Simulation summary

formula  space group  system  method  result
ScSbSe3  P21/m  +2% uniaxial strain along [100]  LDA  strain energy per atom 2.393 meV atom⁻¹; uniaxial stress (tension positive) 1.545 GPa
GaBNP  P3m1  (101̄0)-plane biaxial strain: -4.5%, cell clamped out of plane  PET-OMat-S (machine-learned potential)  strain energy per atom 69.14 meV atom⁻¹; mean in-plane stress σ_∥ (positive = tensile) -22.34 GPa